compound; space group; system; method; result
CMo2NTi4; P-3m1; at 8 gigapascals; r²SCAN; density of states within about 0.2 eV of the Fermi level 0.783 states/eV per atom
HfTi2N2O; I4mm; -4.5% biaxial strain in the (001) plane, other dimensions held; LDA; calculated band gap 0.0 eV